First-principles data

Formula & Symmetry & Functional & Specific surface energy [J m⁻²] \\
\hline
K2 O6 P1 Sb1 (001) surface & Pnma & DFT-r2SCAN & 0.2 \\
A15 Ta$_3$Au (210) surface & - & DFT-r2SCAN & 2.6 \\
Pd3 Sn1 Sr3 (010) surface & Cmcm & r2SCAN+rVV10 & 0.8 \\
Ba1 Cu1 La1 Te3 (100) surface & Pnma & DFT-r2SCAN & 0.4 \\